Computed values

transition-state theory on rev-vdW-DF2//r2SCAN+rVV10 (no better than guessing on published processes) gives the initial uptake of MoCl5 after the inhibitor trimethoxy(propyl)silane (100 Pa; a layer with a one-molecule gap in each cell wherever it stays) on amorphous Si₃N₄ with 4.3 NH₂ and 4.3 NH per 100 Å² versus amorphous SiO₂ with 4.1 OH per 100 Å² (precursor gas at 10 Pa) (remark: this method missed its lab check on sticking probabilities; first steps on ideal surfaces, not a film's selectivity; one patch of a glass that a learned potential made; the limits are for a further step that takes 1 s or no time; the slab has a lower form; this approach missed its lab check on selectivity; uptake on Si3N4 may be too high; uptake on SiO2 may be too low) a lower limit of log10 of the uptake rate on Si3N4 over that on SiO2 (550 °C) of 1.5 and a upper limit of log10 of the uptake rate on Si3N4 over that on SiO2 (550 °C) of 2.5.